First-principles data

HSE06-D3(BJ)//r²SCAN+rVV10 run on dried a-SiO₂ substrate with strained Si exposed at the surface and free OH at 1.4 groups/nm², SiHCl3 adsorbed, 1.45 nm² of surface per supercell (remark: not checked against measurements; one patch of a glass that a learned potential made; the slab has a lower form) finished: adsorption energy for molecular (undissociated) adsorption, negative if favorable = -0.72 eV